Calculated properties

a single Cu adatom on W(110), with half a layer of O in threefold hollows (2×1) by transition-state theory on rev-vdW-DF2 with r2SCAN+rVV10's prefactor (remark: the same calculation in r2SCAN+rVV10 missed its lab check on barriers) => jump rate per path in the next-easiest direction after the easiest at 25 °C 4.8e-16 s⁻¹, jump rate per path in the next-easiest direction after the easiest at 100 °C 1.6e-10 s⁻¹, jump rate per path in the next-easiest direction after the easiest at 250 °C 0.00033 s⁻¹, jump rate per path in the next-easiest direction after the easiest at 400 °C 1.0 s⁻¹